Relaxed structures from a DFT study of interstitial Li at the C core of the basal 90° Shockley partial in SiC (P63mc)

They can include metastable forms and reference structures, such as a clean host or a free molecule. Learned potentials proposed many of the starting structures, and made any amorphous part.

The host after the guest has left (448 C and 448 Si atoms), relaxed in r2SCAN:
896
Lattice="19.5304 -20.1947 -1.4829 17.7455 20.1947 1.5496 0 0 12.3107" pbc="T T T"
C 19.08 -17.976 -0.014
Si 20.874 -17.347 -0.006
C 20.963 -15.454 0.01
C 15.673 -15.434 -0.006
Si 17.447 -14.812 0.004
Si 22.753 -14.822 0.019
C 17.49 -12.921 0.02
C 22.802 -12.919 0.035
Si 15.728 -12.292 0.015
Si 21.031 -12.292 0.031
Si 26.369 -12.3 0.048
C 10.426 -10.407 0.02
C 15.736 -10.418 0.026
C 21.05 -10.399 0.042
Si 13.966 -9.798 0.022
Si 19.273 -9.776 0.038
C 8.657 -7.928 0.015
C 13.958 -7.926 0.026
C 19.263 -7.883 0.049
Si 10.432 -7.344 0.035
Si 15.716 -7.292 0.038
C 15.684 -5.414 0.049
C 31.814 -5.323 0.031
Si 12.205 -4.889 0.022
Si 6.976 -4.788 0.001
Si 28.183 -4.576 0.036
C 12.22 -3.06 0.006
C 7.078 -2.893 -0.013
C 33.732 -2.819 0.005
C 28.171 -2.603 0.003
Si 5.365 -2.226 -0.047
Si 31.964 -2.155 -0.016
C 26.391 -10.387 0.053
Si 24.613 -9.743 0.052
C 24.618 -7.829 0.064
C 29.972 -7.826 0.051
Si 21.031 -7.241 0.059
Si 26.401 -7.175 0.066
C 10.446 -5.494 0.054
C 20.986 -5.35 0.077
C 26.389 -5.255 0.079
Si 17.427 -4.758 0.066
Si 22.751 -4.697 0.089
C 17.329 -2.866 0.085
C 22.634 -2.803 0.119
Si 10.533 -2.389 0.122
Si 15.545 -2.262 0.074
Si 20.808 -2.197 0.109
Si 26.229 -2.074 0.131
C 15.306 -0.376 0.107
C 20.558 -0.314 0.14
Si 18.735 0.3 0.133
Si 24.042 0.371 0.192
C 25.837 -0.219 0.299
C 11.005 -0.564 0.473
C 12.471 -0.557 1.238
C 29.611 -0.197 1.305
Si 4.718 0.309 1.434
Si 31.4 0.381 1.432
Si 18.225 -17.341 1.526
C 18.312 -15.451 1.542
Si 14.818 -14.786 1.535
Si 13.082 -12.279 1.55
Si 7.787 -7.303 1.549
C 7.822 -5.429 1.544
C 4.451 -2.854 1.491
C 30.997 -2.763 1.535
Si 12.983 -2.37 1.531
Si 7.964 -2.27 1.531
Si 2.715 -2.209 1.484
Si 34.665 -2.193 1.539
Si 29.208 -2.053 1.503
C 8.18 -0.372 1.48
C 2.902 -0.313 1.451
C 34.865 -0.299 1.502
Si 36.664 0.327 1.522
C 4.891 2.199 1.471
C 31.569 2.27 1.505
Si 12.152 2.73 1.548
Si 6.715 2.804 1.478
Si 33.342 2.874 1.523
Si 28.151 3.023 1.528
C 6.78 4.705 1.508
C 28.163 4.871 1.542
Si 8.584 5.319 1.54
Si 29.933 5.449 1.541
C 8.613 7.241 1.543
C 12.197 9.769 1.545
Si 10.423 10.438 1.541
C 15.8 12.297 1.534
C 21.114 12.295 1.546
Si 17.587 12.924 1.536
Si 22.889 12.915 1.549
Si 12.242 12.969 1.529
C 17.651 14.818 1.52
C 22.943 14.799 1.537
Si 14.1 15.477 1.511
Si 19.443 15.452 1.522
C 19.557 17.349 1.502
Si 17.809 17.991 1.494
C 23.629 -15.463 1.557
Si 20.093 -14.819 1.551
C 14.846 -12.905 1.552
C 20.142 -12.922 1.566
C 25.471 -12.93 1.584
Si 18.375 -12.298 1.562
Si 23.697 -12.289 1.578
C 13.085 -10.414 1.56
C 18.39 -10.413 1.573
C 23.72 -10.386 1.587
Si 11.312 -9.803 1.563
Si 16.617 -9.792 1.567
Si 21.939 -9.76 1.585
Si 27.285 -9.741 1.595
C 11.312 -7.941 1.571
C 16.606 -7.91 1.575
C 21.934 -7.858 1.597
C 27.296 -7.816 1.601
Si 13.079 -7.333 1.572
Si 18.368 -7.271 1.588
Si 23.711 -7.211 1.604
Si 29.08 -7.171 1.589
C 13.07 -5.476 1.576
C 18.325 -5.387 1.603
C 23.676 -5.313 1.622
C 29.095 -5.237 1.577
Si 9.594 -4.838 1.588
Si 14.806 -4.812 1.594
Si 20.076 -4.73 1.618
Si 30.926 -4.664 1.566
Si 25.453 -4.645 1.628
C 9.659 -2.965 1.638
C 14.755 -2.921 1.618
C 19.96 -2.837 1.642
Si 18.152 -2.233 1.639
C 10.286 2.115 1.598
C 15.864 2.136 1.64
C 21.233 2.223 1.637
C 26.415 2.393 1.638
Si 17.646 2.794 1.634
Si 22.97 2.877 1.641
C 12.16 4.645 1.552
C 17.572 4.689 1.603
C 22.903 4.763 1.609
Si 13.963 5.283 1.58
Si 19.345 5.346 1.604
Si 24.647 5.438 1.596
C 13.963 7.205 1.567
C 19.318 7.243 1.584
C 24.633 7.311 1.579
C 29.943 7.318 1.558
Si 12.183 7.853 1.555
Si 17.535 7.857 1.578
Si 22.859 7.903 1.582
Si 28.17 7.928 1.561
C 17.541 9.754 1.56
C 22.857 9.78 1.569
Si 15.768 10.391 1.551
Si 21.089 10.404 1.562
Si 26.397 10.399 1.57
C 25.358 -2.746 1.665
Si 23.496 -2.158 1.662
C 17.865 -0.353 1.691
C 23.217 -0.28 1.714
Si 9.953 0.23 1.731
Si 15.991 0.241 1.725
Si 21.415 0.332 1.673
Si 26.616 0.548 1.879
Si 28.822 0.548 2.807
C 7.047 -2.893 3.047
Si 5.329 -2.226 3.032
C 5.492 -0.329 2.995
C 32.226 -0.268 2.985
Si 12.47 0.211 2.984
Si 2.038 0.321 2.998
Si 7.279 0.289 2.983
Si 34.022 0.341 3.036
C 2.207 2.212 3.015
C 7.554 2.175 3.042
C 28.992 2.395 3.045
Si 4.013 2.836 3.02
C 16.893 17.356 3.035
C 19.08 -17.978 3.066
Si 20.873 -17.349 3.076
C 20.963 -15.455 3.09
C 15.674 -15.434 3.072
Si 17.448 -14.813 3.082
Si 22.753 -14.823 3.1
C 17.491 -12.922 3.097
C 22.803 -12.919 3.113
Si 15.728 -12.293 3.094
Si 21.031 -12.292 3.109
Si 26.368 -12.299 3.131
C 10.425 -10.407 3.099
C 15.737 -10.418 3.105
C 21.051 -10.399 3.12
C 26.391 -10.387 3.132
Si 13.965 -9.8 3.104
Si 19.273 -9.777 3.116
Si 24.613 -9.743 3.13
C 8.66 -7.922 3.089
C 13.958 -7.929 3.114
C 19.262 -7.884 3.128
C 24.618 -7.829 3.141
C 29.972 -7.827 3.128
Si 10.432 -7.327 3.106
Si 15.721 -7.308 3.117
Si 21.031 -7.242 3.137
Si 26.401 -7.176 3.143
C 10.444 -5.467 3.121
C 15.694 -5.44 3.13
C 31.815 -5.323 3.108
Si 12.202 -4.858 3.111
Si 6.966 -4.782 3.071
Si 28.183 -4.576 3.114
C 12.22 -3.002 3.104
C 33.733 -2.819 3.082
C 28.171 -2.603 3.08
Si 31.965 -2.155 3.062
C 12.984 2.076 3.085
C 34.187 2.231 3.061
Si 14.875 2.687 3.148
Si 9.392 2.774 3.12
Si 30.751 2.94 3.051
C 14.851 4.62 3.129
C 9.457 4.676 3.102
C 20.252 4.727 3.144
C 25.53 4.838 3.136
C 30.796 4.813 3.076
Si 11.265 5.286 3.101
Si 16.648 5.297 3.133
Si 5.897 5.353 3.054
Si 22.01 5.382 3.143
Si 27.286 5.472 3.092
C 11.285 7.212 3.094
C 16.636 7.211 3.115
C 21.982 7.271 3.123
C 27.284 7.334 3.099
Si 14.856 7.842 3.105
Si 9.51 7.871 3.087
Si 20.203 7.878 3.118
Si 25.511 7.926 3.114
C 14.87 9.749 3.09
C 9.528 9.792 3.08
C 20.204 9.767 3.101
C 25.511 9.79 3.109
Si 13.097 10.405 3.083
Si 18.433 10.395 3.094
Si 23.742 10.409 3.104
C 13.126 12.319 3.07
C 18.463 12.294 3.077
C 23.758 12.29 3.092
Si 14.92 12.934 3.069
Si 20.242 12.924 3.08
C 14.978 14.832 3.053
C 20.304 14.814 3.065
Si 22.087 15.444 3.067
Si 16.781 15.458 3.054
C 20.987 -5.352 3.155
C 26.389 -5.256 3.156
Si 17.438 -4.781 3.15
Si 22.752 -4.698 3.166
C 17.354 -2.897 3.175
C 22.637 -2.804 3.195
Si 10.527 -2.311 3.184
Si 15.574 -2.344 3.197
Si 20.814 -2.199 3.184
Si 26.23 -2.074 3.207
C 20.581 -0.316 3.203
Si 18.77 0.298 3.193
C 18.583 2.19 3.164
C 23.853 2.261 3.185
Si 20.335 2.84 3.168
Si 25.555 2.975 3.174
Si 24.045 0.37 3.266
C 15.167 -0.514 3.4
C 10.705 -0.415 3.354
C 25.838 -0.219 3.374
C 13.617 -0.536 4.185
C 29.612 -0.197 4.382
C 8.028 -0.374 4.506
C 2.861 -0.315 4.547
Si 4.652 0.309 4.541
Si 31.401 0.381 4.509
C 17.982 19.886 4.545
Si 18.224 -17.341 4.605
C 18.311 -15.451 4.62
C 23.625 -15.46 4.643
Si 14.818 -14.786 4.613
Si 20.092 -14.819 4.63
C 14.845 -12.905 4.63
C 20.142 -12.921 4.644
Si 13.08 -12.278 4.628
Si 18.375 -12.298 4.64
C 13.082 -10.413 4.64
Si 11.31 -9.798 4.638
Si 16.617 -9.791 4.649
C 11.308 -7.933 4.644
Si 7.786 -7.305 4.622
C 7.813 -5.436 4.611
Si 9.574 -4.823 4.646
Si 30.927 -4.664 4.644
C 4.435 -2.862 4.573
C 30.998 -2.763 4.612
Si 7.904 -2.271 4.585
Si 13.117 -2.341 4.577
Si 2.701 -2.212 4.568
Si 34.665 -2.193 4.617
Si 29.208 -2.053 4.58
C 34.865 -0.299 4.582
Si 36.663 0.326 4.604
C 4.869 2.2 4.571
C 31.57 2.27 4.583
Si 6.689 2.814 4.591
Si 33.343 2.874 4.601
Si 28.15 3.022 4.605
C 6.77 4.711 4.605
C 28.163 4.871 4.62
Si 8.577 5.319 4.643
Si 29.933 5.449 4.619
C 8.611 7.24 4.631
C 13.96 7.201 4.645
C 29.942 7.318 4.636
Si 12.181 7.85 4.634
Si 17.535 7.856 4.648
Si 28.17 7.928 4.64
C 12.196 9.767 4.622
C 17.541 9.754 4.632
C 22.858 9.782 4.644
Si 10.423 10.437 4.619
Si 15.768 10.391 4.624
Si 21.089 10.404 4.637
Si 26.398 10.403 4.645
C 15.8 12.297 4.61
C 21.113 12.295 4.622
Si 17.586 12.924 4.612
Si 22.888 12.916 4.626
Si 12.242 12.968 4.606
C 17.649 14.818 4.597
C 22.936 14.8 4.612
Si 14.101 15.477 4.588
Si 19.441 15.452 4.599
C 19.554 17.35 4.578
Si 17.805 17.99 4.57
C 25.469 -12.927 4.668
Si 23.696 -12.288 4.658
C 18.39 -10.413 4.652
C 23.719 -10.386 4.666
Si 21.939 -9.759 4.663
Si 27.285 -9.741 4.674
C 16.606 -7.909 4.662
C 21.935 -7.858 4.675
C 27.296 -7.815 4.679
Si 13.071 -7.32 4.653
Si 18.369 -7.273 4.672
Si 23.711 -7.211 4.682
Si 29.081 -7.171 4.666
C 13.061 -5.456 4.661
C 18.329 -5.391 4.691
C 23.677 -5.313 4.7
C 29.095 -5.237 4.654
Si 14.824 -4.86 4.688
Si 20.081 -4.733 4.699
Si 25.454 -4.645 4.705
C 14.803 -3.029 4.724
C 9.61 -2.949 4.668
C 19.974 -2.841 4.723
C 25.36 -2.746 4.742
Si 18.176 -2.237 4.717
Si 23.5 -2.159 4.739
C 17.965 -0.35 4.734
Si 21.424 0.332 4.745
C 10.261 2.109 4.699
C 15.892 2.135 4.677
C 21.236 2.223 4.711
C 26.415 2.393 4.715
Si 12.14 2.7 4.653
Si 17.662 2.806 4.687
Si 22.972 2.878 4.717
C 12.154 4.627 4.65
C 17.578 4.696 4.673
C 22.905 4.764 4.684
Si 13.958 5.278 4.658
Si 19.349 5.35 4.675
Si 24.648 5.439 4.673
C 19.319 7.246 4.658
C 24.633 7.312 4.656
Si 22.859 7.905 4.657
C 23.223 -0.281 4.79
Si 9.78 0.244 4.811
Si 16.16 0.245 4.767
Si 26.616 0.548 4.956
Si 28.822 0.548 5.884
Si 7.241 0.256 6.04
C 19.076 -17.977 6.146
C 15.673 -15.434 6.149
Si 6.954 -4.812 6.14
C 7.026 -2.94 6.111
C 12.151 -2.839 6.138
Si 5.318 -2.242 6.114
Si 31.965 -2.156 6.14
C 5.464 -0.343 6.084
C 32.226 -0.268 6.063
Si 13.573 0.229 6.082
Si 2.028 0.32 6.095
Si 34.022 0.341 6.115
C 7.566 2.147 6.139
C 13.194 2.112 6.146
C 2.201 2.212 6.103
C 34.187 2.231 6.139
C 28.992 2.395 6.123
Si 4.005 2.839 6.114
Si 30.751 2.939 6.128
Si 5.893 5.357 6.144
C 13.126 12.32 6.147
Si 14.92 12.935 6.145
C 14.978 14.832 6.131
C 20.298 14.811 6.142
Si 22.08 15.438 6.145
Si 16.781 15.458 6.132
C 16.893 17.356 6.114
Si 20.868 -17.346 6.158
C 20.959 -15.453 6.169
Si 17.446 -14.812 6.159
Si 22.748 -14.82 6.18
C 17.489 -12.921 6.175
C 22.8 -12.917 6.192
Si 15.727 -12.291 6.172
Si 21.03 -12.291 6.187
Si 26.37 -12.3 6.21
C 10.425 -10.405 6.175
C 15.735 -10.416 6.185
C 21.051 -10.399 6.198
C 26.392 -10.386 6.211
Si 13.963 -9.795 6.181
Si 19.274 -9.777 6.195
Si 24.614 -9.743 6.208
C 8.66 -7.918 6.164
C 13.956 -7.921 6.19
C 19.265 -7.885 6.209
C 24.618 -7.829 6.219
C 29.973 -7.825 6.206
Si 10.433 -7.315 6.176
Si 15.722 -7.305 6.209
Si 21.033 -7.243 6.217
Si 26.401 -7.175 6.221
C 10.437 -5.447 6.184
C 15.694 -5.438 6.233
C 20.991 -5.353 6.235
C 26.389 -5.255 6.234
C 31.815 -5.322 6.186
Si 12.177 -4.78 6.17
Si 17.433 -4.768 6.232
Si 22.755 -4.698 6.245
Si 28.183 -4.576 6.191
C 33.733 -2.819 6.161
C 28.171 -2.603 6.157
C 18.588 2.198 6.232
Si 9.431 2.738 6.237
Si 14.983 2.781 6.201
Si 20.34 2.845 6.241
C 9.468 4.657 6.2
C 14.9 4.676 6.199
C 20.256 4.732 6.219
C 25.529 4.838 6.213
C 30.796 4.812 6.154
Si 11.275 5.288 6.188
Si 16.679 5.329 6.206
Si 22.013 5.384 6.218
Si 27.285 5.472 6.169
C 11.286 7.214 6.175
C 16.65 7.231 6.191
C 21.984 7.273 6.198
C 27.284 7.334 6.177
Si 14.863 7.85 6.179
Si 9.511 7.873 6.17
Si 20.206 7.881 6.193
Si 25.511 7.927 6.191
C 9.529 9.793 6.159
C 14.872 9.754 6.164
C 20.204 9.768 6.176
C 25.512 9.792 6.185
Si 13.098 10.406 6.159
Si 18.432 10.395 6.168
Si 23.741 10.408 6.181
C 18.461 12.293 6.153
C 23.756 12.288 6.168
Si 20.239 12.922 6.157
C 17.345 -2.876 6.257
C 22.644 -2.805 6.274
Si 10.352 -2.326 6.263
Si 15.564 -2.283 6.251
Si 20.824 -2.198 6.264
Si 26.23 -2.074 6.285
C 15.361 -0.39 6.306
C 20.602 -0.314 6.282
Si 18.803 0.306 6.266
Si 24.045 0.37 6.345
C 23.853 2.261 6.263
Si 25.554 2.975 6.252
C 25.839 -0.219 6.453
C 9.764 -0.521 6.609
C 8.239 -0.529 7.372
C 29.61 -0.196 7.46
Si 7.904 -2.365 7.644
C 2.878 -0.316 7.638
Si 4.681 0.307 7.635
Si 31.399 0.381 7.587
C 17.975 19.885 7.634
Si 18.221 -17.34 7.684
C 23.624 -15.459 7.718
C 18.309 -15.449 7.698
Si 14.817 -14.785 7.69
Si 20.089 -14.816 7.708
C 14.844 -12.904 7.707
C 20.14 -12.92 7.722
C 25.467 -12.928 7.743
Si 13.08 -12.278 7.705
Si 18.374 -12.297 7.718
Si 23.696 -12.287 7.735
C 13.081 -10.412 7.715
C 18.39 -10.413 7.73
C 23.72 -10.385 7.743
Si 11.311 -9.793 7.713
Si 16.618 -9.791 7.728
Si 21.939 -9.759 7.741
C 11.307 -7.924 7.717
C 16.61 -7.91 7.742
Si 7.779 -7.319 7.701
Si 13.066 -7.297 7.717
Si 18.37 -7.268 7.749
Si 29.081 -7.169 7.744
C 7.804 -5.458 7.69
C 13.042 -5.416 7.718
C 29.095 -5.236 7.732
Si 9.572 -4.876 7.741
Si 30.926 -4.664 7.721
C 4.441 -2.869 7.661
C 30.997 -2.763 7.69
Si 12.924 -2.258 7.727
Si 2.708 -2.213 7.654
Si 34.665 -2.193 7.697
Si 29.208 -2.053 7.658
C 12.624 -0.382 7.678
C 34.862 -0.299 7.663
Si 36.66 0.326 7.688
C 4.88 2.2 7.654
C 31.569 2.27 7.66
Si 12.284 2.747 7.72
Si 6.712 2.804 7.671
Si 33.342 2.874 7.679
Si 28.15 3.022 7.683
C 6.777 4.706 7.686
C 12.214 4.656 7.716
C 28.162 4.87 7.698
Si 8.588 5.31 7.726
Si 13.997 5.313 7.733
Si 29.932 5.448 7.697
C 8.614 7.236 7.711
C 13.975 7.224 7.722
C 19.327 7.253 7.735
C 24.633 7.312 7.733
C 29.941 7.317 7.714
Si 12.189 7.857 7.71
Si 17.544 7.868 7.727
Si 22.859 7.904 7.734
Si 28.17 7.929 7.717
C 12.199 9.772 7.699
C 17.544 9.761 7.71
C 22.856 9.78 7.72
Si 10.425 10.44 7.696
Si 15.769 10.395 7.702
Si 21.087 10.402 7.715
Si 26.399 10.405 7.722
C 15.8 12.299 7.687
C 21.108 12.291 7.699
Si 17.586 12.924 7.689
Si 22.882 12.906 7.703
Si 12.243 12.97 7.683
C 17.649 14.818 7.676
C 22.926 14.785 7.689
Si 14.101 15.478 7.666
Si 19.44 15.45 7.679
C 19.552 17.348 7.664
Si 17.803 17.989 7.654
Si 27.286 -9.74 7.751
C 21.936 -7.857 7.754
C 27.297 -7.814 7.757
Si 23.712 -7.211 7.76
C 18.33 -5.383 7.767
C 23.678 -5.313 7.778
Si 14.789 -4.782 7.751
Si 20.082 -4.73 7.776
Si 25.455 -4.645 7.784
C 9.601 -3.04 7.789
C 14.701 -2.892 7.77
C 19.977 -2.837 7.799
C 25.361 -2.746 7.821
Si 18.181 -2.222 7.791
Si 23.502 -2.158 7.819
C 17.98 -0.336 7.804
Si 16.182 0.285 7.805
Si 21.428 0.334 7.829
C 10.478 2.112 7.771
C 15.925 2.178 7.754
C 21.234 2.226 7.79
C 26.413 2.393 7.794
Si 17.686 2.825 7.767
Si 22.971 2.879 7.795
C 17.596 4.714 7.75
C 22.904 4.765 7.762
Si 19.361 5.359 7.753
Si 24.648 5.439 7.75
C 23.225 -0.28 7.871
Si 10.716 0.224 7.964
Si 26.613 0.547 8.037
Si 7.503 0.23 9.025
Si 28.821 0.548 8.963
C 5.619 -0.343 9.117
C 32.224 -0.268 9.141
C 19.076 -17.975 9.222
Si 20.869 -17.344 9.232
C 20.959 -15.451 9.246
C 15.672 -15.433 9.227
Si 17.446 -14.812 9.238
Si 15.726 -12.291 9.249
C 8.656 -7.926 9.246
Si 6.962 -4.821 9.228
C 7.051 -2.947 9.208
C 33.732 -2.819 9.239
C 28.171 -2.602 9.236
Si 5.355 -2.238 9.187
Si 31.964 -2.155 9.218
Si 2.038 0.322 9.174
Si 13.529 0.271 9.203
Si 34.019 0.342 9.193
C 7.659 2.129 9.176
C 2.203 2.215 9.18
C 34.185 2.231 9.218
C 28.992 2.394 9.201
Si 4.01 2.84 9.186
Si 30.751 2.939 9.206
C 30.796 4.812 9.232
Si 5.894 5.355 9.216
Si 27.285 5.472 9.247
C 11.294 7.217 9.248
Si 9.516 7.875 9.243
C 9.531 9.795 9.236
C 14.875 9.761 9.244
Si 13.099 10.41 9.237
Si 18.433 10.397 9.249
C 13.126 12.322 9.225
C 18.46 12.294 9.233
C 23.751 12.279 9.246
Si 14.921 12.935 9.224
Si 20.239 12.92 9.236
C 14.979 14.832 9.209
C 20.299 14.809 9.222
Si 22.082 15.432 9.227
Si 16.781 15.458 9.212
C 16.892 17.356 9.195
Si 22.748 -14.819 9.255
C 17.489 -12.92 9.253
C 22.799 -12.916 9.269
Si 21.029 -12.29 9.264
Si 26.371 -12.299 9.282
C 10.426 -10.404 9.251
C 15.734 -10.416 9.261
C 21.05 -10.398 9.276
C 26.392 -10.386 9.287
Si 13.964 -9.793 9.251
Si 19.273 -9.775 9.272
Si 24.614 -9.743 9.285
C 13.955 -7.917 9.252
C 19.265 -7.882 9.286
C 24.619 -7.829 9.297
C 29.973 -7.824 9.284
Si 10.431 -7.336 9.263
Si 15.716 -7.286 9.272
Si 21.033 -7.241 9.294
Si 26.401 -7.175 9.299
C 10.436 -5.483 9.279
C 15.681 -5.406 9.283
C 20.99 -5.351 9.312
C 26.389 -5.255 9.312
C 31.815 -5.322 9.264
Si 12.174 -4.822 9.267
Si 17.426 -4.753 9.299
Si 22.754 -4.697 9.323
Si 28.183 -4.576 9.269
C 12.135 -2.938 9.266
C 17.329 -2.861 9.316
Si 15.544 -2.244 9.3
Si 20.821 -2.196 9.342
C 15.335 -0.357 9.313
Si 18.796 0.31 9.347
C 13.242 2.161 9.259
C 18.589 2.203 9.32
C 23.849 2.262 9.343
Si 9.533 2.699 9.291
Si 15.012 2.806 9.29
Si 20.34 2.847 9.325
Si 25.553 2.975 9.33
C 9.503 4.637 9.264
C 14.92 4.698 9.278
C 20.258 4.734 9.299
C 25.528 4.838 9.291
Si 11.3 5.292 9.255
Si 16.693 5.342 9.285
Si 22.014 5.385 9.298
C 16.659 7.241 9.269
C 21.985 7.273 9.277
C 27.284 7.334 9.254
Si 14.872 7.86 9.259
Si 20.208 7.882 9.273
Si 25.511 7.926 9.268
C 20.204 9.768 9.257
C 25.511 9.791 9.262
Si 23.738 10.402 9.259
C 22.642 -2.804 9.352
Si 10.376 -2.381 9.365
Si 26.229 -2.074 9.364
C 20.595 -0.312 9.364
Si 24.04 0.371 9.427
C 25.835 -0.219 9.534
C 9.989 -0.548 9.714
C 8.382 -0.508 10.468
C 29.61 -0.197 10.538
C 4.46 -2.859 10.733
Si 7.956 -2.341 10.732
Si 2.723 -2.21 10.725
Si 29.207 -2.053 10.736
C 12.778 -0.401 10.721
C 2.926 -0.314 10.697
C 34.862 -0.299 10.739
Si 4.759 0.305 10.674
Si 31.398 0.381 10.665
C 4.905 2.197 10.708
C 31.568 2.27 10.738
Si 6.738 2.788 10.709
C 6.788 4.697 10.744
Si 14.101 15.477 10.745
C 19.555 17.347 10.744
Si 17.807 17.99 10.733
C 17.982 19.886 10.714
Si 18.222 -17.339 10.76
C 23.629 -15.462 10.788
C 18.31 -15.449 10.775
Si 14.817 -14.786 10.768
Si 20.09 -14.816 10.785
C 14.845 -12.905 10.785
C 20.14 -12.919 10.8
C 25.47 -12.93 10.815
Si 13.081 -12.278 10.781
Si 18.373 -12.296 10.795
Si 23.697 -12.289 10.81
C 13.084 -10.412 10.79
C 18.388 -10.41 10.807
C 23.72 -10.386 10.821
Si 11.311 -9.801 10.793
Si 16.615 -9.786 10.801
Si 21.94 -9.759 10.818
Si 27.285 -9.739 10.828
C 11.311 -7.938 10.8
C 16.603 -7.901 10.81
C 21.936 -7.857 10.831
C 27.297 -7.814 10.834
Si 7.781 -7.316 10.784
Si 13.076 -7.325 10.792
Si 18.367 -7.264 10.822
Si 23.712 -7.211 10.838
Si 29.081 -7.17 10.822
C 7.811 -5.451 10.779
C 13.065 -5.466 10.788
C 18.323 -5.378 10.837
C 29.095 -5.236 10.81
Si 9.585 -4.881 10.834
Si 14.797 -4.79 10.821
Si 30.926 -4.664 10.8
C 14.732 -2.9 10.832
C 30.997 -2.763 10.768
Si 12.968 -2.299 10.794
Si 34.664 -2.193 10.774
Si 36.659 0.328 10.762
Si 12.298 2.774 10.807
Si 33.341 2.874 10.757
Si 28.15 3.022 10.761
C 12.22 4.674 10.796
C 17.593 4.712 10.833
C 22.902 4.764 10.843
C 28.162 4.871 10.775
Si 8.594 5.312 10.778
Si 14.003 5.32 10.812
Si 19.359 5.357 10.835
Si 24.647 5.439 10.829
Si 29.933 5.449 10.775
C 8.615 7.238 10.777
C 13.978 7.228 10.799
C 19.326 7.252 10.815
C 24.633 7.311 10.811
C 29.942 7.318 10.791
Si 12.19 7.86 10.787
Si 17.544 7.868 10.809
Si 22.858 7.903 10.815
Si 28.17 7.929 10.793
C 12.199 9.774 10.777
C 17.544 9.761 10.792
C 22.856 9.778 10.801
Si 10.425 10.441 10.773
Si 15.769 10.395 10.783
Si 21.087 10.401 10.795
Si 26.397 10.4 10.801
C 15.8 12.299 10.767
C 21.108 12.29 10.778
Si 17.587 12.924 10.769
Si 22.883 12.904 10.782
Si 12.243 12.97 10.762
C 17.65 14.818 10.755
C 22.931 14.782 10.77
Si 19.442 15.45 10.758
C 23.677 -5.313 10.856
Si 20.077 -4.728 10.851
Si 25.453 -4.645 10.862
C 9.634 -3.039 10.905
C 19.964 -2.835 10.873
C 25.359 -2.745 10.9
Si 18.163 -2.223 10.861
Si 23.497 -2.157 10.898
C 17.942 -0.338 10.878
Si 16.14 0.286 10.872
Si 21.41 0.333 10.915
C 10.517 2.091 10.861
C 15.915 2.179 10.85
C 21.228 2.225 10.875
C 26.414 2.393 10.871
Si 17.679 2.821 10.856
Si 22.968 2.878 10.876
C 23.214 -0.279 10.954
Si 11.009 0.199 11.036
Si 26.615 0.548 11.114
Si 28.821 0.548 12.041
C 5.635 -0.335 12.196
C 32.224 -0.268 12.218
Si 2.05 0.323 12.23
Si 7.518 0.257 12.158
C 2.21 2.215 12.246
C 7.636 2.151 12.239
Si 4.019 2.837 12.247
Si 13.524 0.239 12.28
Si 34.019 0.342 12.27
C 34.185 2.232 12.295
C 28.992 2.395 12.278
Si 9.479 2.741 12.322
Si 30.751 2.94 12.284
C 9.485 4.661 12.318
C 30.796 4.812 12.309
Si 11.282 5.304 12.322
Si 5.899 5.351 12.28
Si 27.286 5.472 12.325
C 11.289 7.223 12.322
C 16.652 7.231 12.348
C 27.285 7.334 12.332
Si 9.513 7.877 12.315
Si 14.866 7.852 12.341
Si 25.511 7.925 12.347
C 9.529 9.796 12.312
C 14.873 9.756 12.325
C 20.204 9.767 12.337
C 25.511 9.789 12.342
Si 13.098 10.407 12.316
Si 18.433 10.395 12.33
Si 23.739 10.404 12.338
C 13.126 12.321 12.303
C 18.462 12.294 12.312
C 23.753 12.282 12.325
Si 14.92 12.935 12.303
Si 20.242 12.922 12.314
C 14.978 14.832 12.287
C 20.305 14.812 12.3
Si 22.09 15.439 12.303
Si 16.781 15.458 12.289
C 16.891 17.356 12.271
C 13.201 2.134 12.356
C 18.57 2.193 12.41
C 23.852 2.262 12.42
Si 14.976 2.785 12.387
Si 20.328 2.839 12.409
Si 25.554 2.975 12.408
C 14.903 4.68 12.363
C 20.25 4.728 12.381
C 25.529 4.838 12.369
Si 16.679 5.329 12.368
Si 22.009 5.381 12.378
C 21.982 7.271 12.357
Si 20.204 7.879 12.354
C 17.989 19.887 13.779
